Computed values

(100) Bi3 Sb2 Te2 surface in C2/m, monoclinic, thickness t = 21.6 Å by DFT (PBEsol) -> average DOS within approximately ±0.2 eV of the Fermi level 0.332 states/eV per atom
(100) Cu2 Mn1 Ni1 surface in I4/mmm, tetragonal, thickness t = 3.5 Å by r2SCAN meta-GGA -> average DOS within approximately ±0.2 eV of the Fermi level 0.531 states/eV per atom, spin polarisation near the Fermi level -27.23 %, highest spin magnetic moment among all atomic sites 4.105 μ_B
Cd2 Pb5 Se2 Te5 in Cm, monoclinic, bromine on the tellurium site (Br(Te)) (site 2 of 5), site fraction 1/15 by WC -> calculated largest gap near EF 0.351 eV, calculated E_LUMO − E_HOMO 0.000 eV
Hf1 Ni3 Zr1 in Cmc2_1, orthorhombic by N12 -> formation energy -0.40 eV per atom
Bi1 Mo4 N12 Y3 in C2, monoclinic by r2SCAN meta-GGA -> hole conductivity effective mass (directional harmonic mean) 1.613 mₑ, median energy of optical excitations 4.791 eV, enthalpy of mixing ΔH_mix from the C2/c end members YMoN3 and BiMoN3 14.45 meV per atom
(001) In1 P1 surface in P4_2/mnm, tetragonal, thickness t = 10.4 Å by WC -> ionization energy 5.03 eV [experiment: In1 P1 (F-43m): ionisation energy = 5.75 eV]
Al5 Co2 Ni2 Pt1 in Cm, monoclinic by DFT (PBEsol) -> average DOS within approximately ±0.4 eV of the Fermi level 0.607 states/eV per atom, spin polarisation near the Fermi level -4.48 %, highest spin magnetic moment among all atomic sites 0.212 μ_B
O4 Si1 Zn2 in P-3m1, trigonal by r2SCAN meta-GGA -> formation energy -2.16 eV per atom [experiment: O4 Si1 Zn2 (R-3): formation enthalpy = -1636.7 kJ/mol (298 K)]